Task: estimate the r2SCAN molecular dynamics result for the recoil ejection of Cl from the surface of initially clean W(110) surface with Cl at a coverage of 10.6 × 10¹⁴ cm⁻² (outermost Cl coordinated to 1 W of the surface, one run after a 3.765 eV kick straight out along the normal, lateral cell area 0.85 nm², 0 K) (remark: the fragment may still share charge with the slab where its flight was stopped).
Answer: m(Cl) within the atomic spheres at t = 13.37 fs 0.00 Bohr magnetons, m(Cl) within the atomic spheres at t = 25.01 fs 0.00 Bohr magnetons, m(Cl) within the atomic spheres at t = 41.28 fs 0.00 Bohr magnetons, m(Cl) within the atomic spheres at t = 57.19 fs 0.00 Bohr magnetons, m(Cl) within the atomic spheres at t = 79.39 fs 0.00 Bohr magnetons and m(Cl) within the atomic spheres at t = 104.7 fs 0.36 Bohr magnetons

Task: estimate the RPBE on rescaled rev-vdW-DF2 geometries result for Zn_Co in CoSi(100) (Co/Si-terminated, site depth 3.0 Å) (remark: the same calculation in rev-vdW-DF2 missed its lab check on pure metals; the clean slab may be magnetic).
Answer: Zn-for-Co substitutional energy E_subst (reference states: pure solid Zn, pure ferromagnetic solid Co) 1.73 eV

Task: estimate the PBEsol ΔSCF on r2SCAN+rVV10 geometries result for a C atom (in C5H10O2; bonded to 2 O and C, and to C of the surface) of reacted tBuCOOH (turned into C6H13O2 (with CH3 from the slab, on Si)) on amorphous SiO₂ surface at a coverage of 4.1 Si-CH₃ groups per nm² (surface coverage 0.69 nm⁻²) (remark: its lab check passed, but had no case like this; one small patch, and a learned potential made the glass; other products may be lower).
Answer: C 1s XPS binding energy referred to the vacuum level of the surface before adsorption and calibrated to a single measured peak 292.76 eV

Q: What does ωB97M-V//ωB97X-D3(BJ) give for electron ionization of gaseous OsO with loss of a neutral oxygen atom to leave Os⁺ + 2e⁻ (remark: not checked against measurements; a ground state's spin is unsure; spin-contaminated; lacks the spin-orbit correction)?
A: The 0 K thermochemical limit for the reaction is 13.25 eV.